{"formula": "AlSb", "sg": "F-43m", "case": "H on Sb's site, charge -2, H relaxed off the site, like an interstitial beside a vacancy, no free-carrier scattering, 1e20 defects/cm³, 300 K, relaxation-time approximation", "xc": "HSE06 (partly with r2SCAN force constants) + T-matrix and Boltzmann transport", "remark": "the same calculation in r2SCAN missed its lab check on dopants that give free carriers; the defect's scattering is probably a little low; from a small supercell, whose images affect the defect strongly; rough, as an atom is too loosely held to be harmonic", "frequency below which phonons contribute 50% of κL [THz]": 2.1, "phonon mean free path (MFP) at which cumulative κ reaches 50% of the total [nm]": 18}